Calculated properties

At the transition-state theory on optB88-vdW//r2SCAN+rVV10 (no better than guessing on published processes) level, the initial uptake of tetraisopropoxohafnium with no inhibitor on clean copper (111) versus OH-terminated amorphous TiO2 (4.1 OH/nm²) (precursor at 10 Pa) (remark: r2SCAN+rVV10 missed its lab check on sticking probabilities; first steps on ideal surfaces, not a film's selectivity; one patch of a glass that a learned potential made; this approach missed its lab check on selectivity; uptake on Cu(111) may be too high; uptake on TiO2 may be too high) shows an orders of magnitude by which uptake on Cu(111) is faster than on TiO2 at 250 °C of -0.1 and an orders of magnitude by which uptake on Cu(111) is faster than on TiO2 at 350 °C of -0.8.